With PET-OMat-S (machine-learned potential), we obtain for magnesium silver bismuth selenide (MgAg₅Bi₂Se₈) (I4̄m2, no. 119) (widely separated impurity pair) a binding energy E_b of the defect pair (negative for attraction) of -0.025 eV.
Calculations on the (100) surface of kullerudite (NiSe₂) (12.1 Å thick film) with MS-PBEl (remark: doubtful: it includes the strain energy of another functional's geometry) yield a γ_surf of 0.64 J/m².
Calculations on a neutral tellurium monovacancy (site 1 of 2) in rhodium telluride (Rh₂Te) (P31m, no. 157) (27-atom host supercell, Rh-rich regime) with DFT (PBEsol) yield an E_f of 2.80 eV.
With r2SCAN meta-GGA, we obtain for a neutral Al vacancy in Ir7Al (Fm-3m) (32-atom cell) an average outward relaxation of the first-neighbor shell around the defect of -0.025 Å and a largest host-atom relaxation distance of 0.025 Å.
With HSE06 hybrid DFT, we obtain for a substitutional phosphorus impurity at the selenium site in Ag₃TeSe₃Br (R3m, no. 160) (1 of 12 replaced) an a-axis length of 8.173 Å, a length of lattice vector c of 11.96 Å, an average of the 4 shortest interatomic distances from the doping site of 2.466 Å and an atomic volume change ΔΩ/Ω_0 of -1.327 %.
With DFT (PBEsol), we obtain for the (010) surface of CsVSSe₂ (P1̄, no. 2) (19.7 Å thick film) a magnetic moment of 0.04 μ_B/atom.
With HSE06 hybrid DFT, we obtain for Te substituting for S (next to 3 Zr) in a sheet of HfZr3S8 (1 in 24) a calculated width of the largest electronic gap close to E_F of 1.726 eV and a calculated occupied-unoccupied gap of 1.726 eV.
With r2SCAN meta-GGA, we obtain for the (010) surface of In₂Ga₂BAs₅ (Cm, no. 8) (4.0 Å thick film) an IP of 5.44 eV.
Calculations on Co4Ag4CuRu3 (Cm) with DFT (PBEsol) yield a formation energy of 0.49 eV/atom.
With HSE06 hybrid DFT, we obtain for L12 MnPt3 (Pm-3m) (remark: doubtful) a spin polarisation near the Fermi level of 6.81 %.
Calculations on Al₆PAs₅ (R3, no. 146) with HSE06 hybrid DFT yield an atomic volume of 22.4 A^3/atom.
Calculations on intermetallic PtNi₂Cu₃Al₆ (Fmm2, no. 42) with r2SCAN meta-GGA yield a density of states N(E) averaged over approximately E_F ± 0.4 eV of 0.230 states/eV per atom.